DFT results

a-InGaZnO4 at a low density of 5.53 g/cm³, metal with a share of the trapped electrons at an O vacancy (charge 0) by r2SCAN (remark: such values missed their lab check; a learned potential made the glass; some sites may ionize in a larger cell) -> size of the quadrupole coupling C_Q of ⁶⁷Zn (mean over 11 sites where that is Zn) 30.7 MHz, size of the quadrupole coupling C_Q of ⁶⁷Zn (lowest of 11 sites where that is Zn) 7.3 MHz, size of the quadrupole coupling C_Q of ⁶⁷Zn (highest of 11 sites where that is Zn) 47.6 MHz, scatter (1σ) of the size of the quadrupole coupling C_Q of ⁶⁷Zn (over 11 sites where that is Zn) 14.4 MHz, size of the quadrupole coupling C_Q of ⁶⁷Zn (mean over the 5 sites where it's bonded to 2 O) 41.7 MHz, size of the quadrupole coupling C_Q of ⁶⁷Zn (mean over the 6 sites where it's bonded to 3 O) 21.6 MHz